- TiNCl2(ads) → TiNCl(ads) + Cl(ads) on TiN(100) with mixed N/Ti termination: harmonic transition-state theory on optB88-vdW//rev-vdW-DF2 (remark: the same calculation in rev-vdW-DF2 missed its lab check on barriers) log10 of the forward rate constant in s⁻¹ at 200 °C -2.6, log10 of the forward rate constant in s⁻¹ at 300 °C 0.1, log10 of the forward rate constant in s⁻¹ at 400 °C 2.0, lg(k_rev/s⁻¹) at 300 °C, site-normalised, unit coverages 9.3
- the reaction NH2NH* → NH2* + NH* on Ru(10-11): harmonic transition-state theory on rev-vdW-DF2 (remark: this method missed its lab check on barriers) log10 of the forward rate constant in s⁻¹ at 200 °C 8.9, log10 of the forward rate constant in s⁻¹ at 300 °C 9.7, log10 of the forward rate constant in s⁻¹ at 400 °C 10.3, lg(k_rev/s⁻¹) at 300 °C, site-normalised, unit coverages -7.4
- elementary step C2H6* → 2CH3* on silicon-terminated IrSi(011) (indexed with b < a < c): harmonic transition-state theory on r²SCAN+rVV10//rev-vdW-DF2 (remark: the same calculation in rev-vdW-DF2 missed its lab check on barriers) log10 of the forward rate constant in s⁻¹ at 200 °C -8.6, log10 of the forward rate constant in s⁻¹ at 300 °C -4.8, log10 of the forward rate constant in s⁻¹ at 400 °C -2.2, lg(k_rev/s⁻¹) at 300 °C, site-normalised, unit coverages -15.0, log10 of the reactive sticking coefficient at 300 °C -16.3
- the reaction CH3CH2CH2* → CH3CHCH2* + H* on N-terminated ε-TaN(10-11): harmonic transition-state theory on r²SCAN+rVV10//rev-vdW-DF2 (remark: the same calculation in rev-vdW-DF2 missed its lab check on barriers) log10 of the forward rate constant in s⁻¹ at 200 °C 10.7, log10 of the forward rate constant in s⁻¹ at 300 °C 11.1, log10 of the forward rate constant in s⁻¹ at 400 °C 11.4, lg(k_rev/s⁻¹) at 300 °C, site-normalised, unit coverages 2.4
- the reaction CH3OH* → CH3O* + H* on Rh(111) precovered with 6.0 CO per nm², 1.01 nm² cell: harmonic transition-state theory on r²SCAN+rVV10//rev-vdW-DF2 (remark: the same calculation in rev-vdW-DF2 missed its lab check on clean surfaces' barriers; the slab's lower magnetic state isn't used) log10 of the forward rate constant in s⁻¹ at 200 °C 1.7, log10 of the forward rate constant in s⁻¹ at 300 °C 3.8, log10 of the forward rate constant in s⁻¹ at 400 °C 5.3, lg(k_rev/s⁻¹) at 300 °C, site-normalised, unit coverages 2.5
- the reaction Al(N(CH3)2)3* → Al(N(CH3)2)2* + N(CH3)2* on Al-terminated RuAl(100): harmonic transition-state theory on optB88-vdW//rev-vdW-DF2 (remark: the same calculation in rev-vdW-DF2 missed its lab check on barriers) log10 of the forward rate constant in s⁻¹ at 200 °C 5.2, log10 of the forward rate constant in s⁻¹ at 300 °C 6.6, log10 of the forward rate constant in s⁻¹ at 400 °C 7.6, lg(k_rev/s⁻¹) at 300 °C, site-normalised, unit coverages 9.6, log10 of the reactive sticking coefficient at 300 °C 0.0
- cleavage of hydrogen from surface-bound AlH(CH3)Cl, with Al(CH3)Cl and H both staying adsorbed, on Al3Ta(110) terminated by aluminum: harmonic transition-state theory on rev-vdW-DF2 (remark: this method missed its lab check on barriers) log10 of the forward rate constant in s⁻¹ at 200 °C 7.0, log10 of the forward rate constant in s⁻¹ at 300 °C 8.2, log10 of the forward rate constant in s⁻¹ at 400 °C 9.1, log10 of the reactive sticking coefficient at 300 °C 0.0
- cleavage of oxygen from surface-bound HCO, with CH and O both staying adsorbed, on CoSi2(111) terminated by silicon: harmonic transition-state theory on RPBE//rev-vdW-DF2 log10 of the forward rate constant in s⁻¹ at 200 °C 1.7, log10 of the forward rate constant in s⁻¹ at 300 °C 3.7, log10 of the forward rate constant in s⁻¹ at 400 °C 5.0, lg(k_rev/s⁻¹) at 300 °C, site-normalised, unit coverages 8.0
- HI* dissociation into H* and I* on the Si-terminated (10-11) surface of hexagonal MoSi2: harmonic transition-state theory on rev-vdW-DF2 (remark: this method missed its lab check on barriers) log10 of the forward rate constant in s⁻¹ at 200 °C 12.1, log10 of the forward rate constant in s⁻¹ at 300 °C 12.1, log10 of the forward rate constant in s⁻¹ at 400 °C 12.1, log10 of the reactive sticking coefficient at 300 °C -0.2
- the reaction Co(Me-amd)* → Co(CH3NC(CH3)NCH2)* + H* on Co(0001), Me-amd: N,N'-dimethylacetamidinate: harmonic transition-state theory on r²SCAN+rVV10//rev-vdW-DF2 (remark: the same calculation in rev-vdW-DF2 missed its lab check on barriers) log10 of the forward rate constant in s⁻¹ at 200 °C 8.6, log10 of the forward rate constant in s⁻¹ at 300 °C 9.4, log10 of the forward rate constant in s⁻¹ at 400 °C 10.0, lg(k_rev/s⁻¹) at 300 °C, site-normalised, unit coverages 3.9
- elementary step *AlH(Me-amd) → *AlH + *Me-amd on Ni(111), Me-amd: N,N'-dimethylacetamidinate: harmonic transition-state theory on rev-vdW-DF2 (remark: this method missed its lab check on barriers) log10 of the forward rate constant in s⁻¹ at 200 °C 9.7, log10 of the forward rate constant in s⁻¹ at 300 °C 10.5, log10 of the forward rate constant in s⁻¹ at 400 °C 11.1, lg(k_rev/s⁻¹) at 300 °C, site-normalised, unit coverages 11.5
- reaction cyclo[CH(SiCl3)CHCHCHCH]* → (Cp)* + SiCl3* on Ni/Si-terminated NiSi(010) (axes b < a < c): harmonic transition-state theory on rev-vdW-DF2 (remark: this method missed its lab check on barriers) log10 of the forward rate constant in s⁻¹ at 200 °C -4.7, log10 of the forward rate constant in s⁻¹ at 300 °C -1.5, log10 of the forward rate constant in s⁻¹ at 400 °C 0.8, lg(k_rev/s⁻¹) at 300 °C, site-normalised, unit coverages -5.5, log10 of the reactive sticking coefficient at 300 °C -1.2
- Al(CH3CH(CH2)CH3)2(acac)* → Al(CH3CH(CH2)CH3)2* + acac* on the Al/Ir-terminated IrAl(110) surface, acac: acetylacetonate: harmonic transition-state theory on rev-vdW-DF2 (remark: this method missed its lab check on barriers; an earlier saddle may be higher; no saddle, and the path may rise further) log10 of the forward rate constant in s⁻¹ at 200 °C 8.7, log10 of the forward rate constant in s⁻¹ at 300 °C 9.4, log10 of the forward rate constant in s⁻¹ at 400 °C 9.9, lg(k_rev/s⁻¹) at 300 °C, site-normalised, unit coverages 9.1, log10 of the reactive sticking coefficient at 300 °C 0.0
- reaction AlH3(N(CH3)3)* → AlH3* + N(CH3)3* on Al/Ni-terminated NiAl(110) precovered with 2.4 acac per nm², 1.64 nm² cell, acac: acetylacetonate: harmonic transition-state theory on RPBE//rev-vdW-DF2 (remark: may be too fast, as any rise to the separated fragments isn't counted) log10 of the forward rate constant in s⁻¹ at 200 °C 13.0, log10 of the forward rate constant in s⁻¹ at 300 °C 13.1, log10 of the forward rate constant in s⁻¹ at 400 °C 13.1, decadic logarithm of the reactive sticking coefficient at 300 °C in the absence of blocking by the layer -7.3
- elementary step W(CH3)Cl5* + H* → WCl5* + CH4* on W(110): harmonic transition-state theory on rev-vdW-DF2 (remark: this method missed its lab check on barriers; the path may rise further; the barrier may be far too high, as the path may not begin at the reactant's lowest pose; only an estimate, as no saddle converged) log10 k_fwd (s⁻¹ per site, unit coverages) at 200 °C 8.9, log10 k_fwd (s⁻¹ per site, unit coverages) at 300 °C 9.7, log10 k_fwd (s⁻¹ per site, unit coverages) at 400 °C 10.2, lg(k_rev/s⁻¹) at 300 °C, site-normalised, unit coverages -14.0
- reaction Cu(iPr-amd)* → Cu(CH3CH(CH2)NC(CH3)NCH(CH3)CH3)* + H* on Al-terminated θ-CuAl2(001) precovered with 3.8 CH3 per nm², 1.83 nm² cell, iPr-amd: N,N'-diisopropylacetamidinate: harmonic transition-state theory on rev-vdW-DF2 (remark: this method missed its lab check on clean surfaces' barriers; the surface itself rearranges; the layer rearranges into a lower form than its reference; the search may have missed a lower arrangement of the layer; may be too fast, as any rise to the separated fragments isn't counted) log10 of the forward rate constant in s⁻¹ at 200 °C -4.8, log10 of the forward rate constant in s⁻¹ at 300 °C -1.8, log10 of the forward rate constant in s⁻¹ at 400 °C 0.3
- reaction Co(Me-amd)2* → Co(CH3NC(CH3)NCH2)(Me-amd)* + H* on Al/Co-terminated CoAl(110), Me-amd: N,N'-dimethylacetamidinate: harmonic transition-state theory on RPBE//rev-vdW-DF2 log10 of the forward rate constant in s⁻¹ at 200 °C 7.0, log10 of the forward rate constant in s⁻¹ at 300 °C 8.0, log10 of the forward rate constant in s⁻¹ at 400 °C 8.7, lg(k_rev/s⁻¹) at 300 °C, site-normalised, unit coverages 0.1, log10 of the reactive sticking coefficient at 300 °C -11.1
- cyclo[CCCHCHCHCH](ads) → CCHCHCHCHC(ads) on Mo(110): harmonic transition-state theory on r²SCAN+rVV10//rev-vdW-DF2 (remark: the same calculation in rev-vdW-DF2 missed its lab check on barriers) log10 of the forward rate constant in s⁻¹ at 200 °C 4.4, log10 of the forward rate constant in s⁻¹ at 300 °C 5.8, log10 of the forward rate constant in s⁻¹ at 400 °C 6.7, lg(k_rev/s⁻¹) at 300 °C 0.0
- dissociation of BHOC(CF3)(CHC(CF3)(O))* into hfac* and BH* on the Ir(211) surface, hfac: hexafluoroacetylacetonate: harmonic transition-state theory on rev-vdW-DF2 (remark: this method missed its lab check on barriers) log10 of the forward rate constant in s⁻¹ at 200 °C 3.8, log10 of the forward rate constant in s⁻¹ at 300 °C 5.4, log10 of the forward rate constant in s⁻¹ at 400 °C 6.6, lg(k_rev/s⁻¹) at 300 °C, site-normalised, unit coverages 1.6
- the reaction AlH(N(CH3)3)* → AlH* + N(CH3)3* on Al-terminated Al3Ti(110): harmonic transition-state theory on rev-vdW-DF2 (remark: this method missed its lab check on barriers) log10 of the forward rate constant in s⁻¹ at 200 °C 8.1, log10 of the forward rate constant in s⁻¹ at 300 °C 9.1, log10 of the forward rate constant in s⁻¹ at 400 °C 9.8, lg(k_rev/s⁻¹) at 300 °C, site-normalised, unit coverages 8.0
- elementary step MoO(NH)Cl* → MoO(HCl)N* on β-Mo2N(001) with Mo/N termination: harmonic transition-state theory on RPBE//rev-vdW-DF2 log10 of the forward rate constant in s⁻¹ at 200 °C -11.4, log10 of the forward rate constant in s⁻¹ at 300 °C -6.9, log10 of the forward rate constant in s⁻¹ at 400 °C -3.8, lg(k_rev/s⁻¹) at 300 °C 8.9
- *CH2CH → *C2H2 + *H on C54-TiSi2(111) (Si-terminated): harmonic transition-state theory on r²SCAN+rVV10//rev-vdW-DF2 (remark: the same calculation in rev-vdW-DF2 missed its lab check on barriers) log10 of the forward rate constant in s⁻¹ at 200 °C 6.4, log10 of the forward rate constant in s⁻¹ at 300 °C 7.5, log10 of the forward rate constant in s⁻¹ at 400 °C 8.3, lg(k_rev/s⁻¹) at 300 °C, site-normalised, unit coverages 7.2
- elementary step C2H5* + * → CH3* + CH2* on Cu(111): harmonic transition-state theory on r²SCAN+rVV10//rev-vdW-DF2 (remark: the same calculation in rev-vdW-DF2 missed its lab check on barriers) log10 of the forward rate constant in s⁻¹ at 200 °C -2.6, log10 of the forward rate constant in s⁻¹ at 300 °C 0.1, log10 of the forward rate constant in s⁻¹ at 400 °C 2.0, lg(k_rev/s⁻¹) at 300 °C, site-normalised, unit coverages 5.9
- the reaction SiH2OC(CH3)(CHC(CH3)(O))* → SiHOC(CH3)(CHC(CH3)(O))* + H* on Si-terminated MnP-type RhSi(011) (axes b < a < c): harmonic transition-state theory on rev-vdW-DF2 (remark: this method missed its lab check on barriers) log10 of the forward rate constant in s⁻¹ at 200 °C 11.5, log10 of the forward rate constant in s⁻¹ at 300 °C 11.8, log10 of the forward rate constant in s⁻¹ at 400 °C 12.1, lg(k_rev/s⁻¹) at 300 °C, site-normalised, unit coverages 10.2
- AlClI3(ads) → AlClI2(ads) + I(ads) on RhAl(110) with mixed Al/Rh termination: harmonic transition-state theory on RPBE//rev-vdW-DF2 (remark: the saddle is mainly another motion than the bond's breaking; further bonds break past the saddle) log10 of the forward rate constant in s⁻¹ at 200 °C 11.1, log10 of the forward rate constant in s⁻¹ at 300 °C 11.3, log10 of the forward rate constant in s⁻¹ at 400 °C 11.5
- scission of Al(CH3)3I* into Al(CH3)3* and I* on γ-TiAl(110) terminated by Al: harmonic transition-state theory on rev-vdW-DF2 (remark: this method missed its lab check on barriers; only an estimate, as no saddle converged) log10 of the forward rate constant in s⁻¹ at 200 °C 11.1, log10 of the forward rate constant in s⁻¹ at 300 °C 11.6, log10 of the forward rate constant in s⁻¹ at 400 °C 12.0, lg(k_rev/s⁻¹) at 300 °C, site-normalised, unit coverages 9.0
- Si2Cl6* dissociation to 2 SiCl3* on the Si termination of TaSi2(10-12): harmonic transition-state theory on r²SCAN+rVV10//rev-vdW-DF2 (remark: the same calculation in rev-vdW-DF2 missed its lab check on barriers; a lower path, on which other bonds change too, may exist; DFT didn't follow the whole path) log10 of the forward rate constant in s⁻¹ at 200 °C 3.0, log10 of the forward rate constant in s⁻¹ at 300 °C 4.7, log10 of the forward rate constant in s⁻¹ at 400 °C 5.9, lg(k_rev/s⁻¹) at 300 °C, site-normalised, unit coverages -6.6, log10 of the reactive sticking coefficient at 300 °C -8.0
- the reaction ScCp2Cl* + Al(CH3)2* → ScCp2* + Al(CH3)2Cl* on Al/Sc-terminated Al3Sc(111): harmonic transition-state theory on RPBE//rev-vdW-DF2 (remark: the saddle is only one stage's, and another may be higher; DFT didn't follow the whole path) log10 k_fwd (s⁻¹ per site, unit coverages) at 200 °C 4.9, log10 k_fwd (s⁻¹ per site, unit coverages) at 300 °C 6.2, log10 k_fwd (s⁻¹ per site, unit coverages) at 400 °C 7.1, lg(k_rev/s⁻¹) at 300 °C, site-normalised, unit coverages 10.5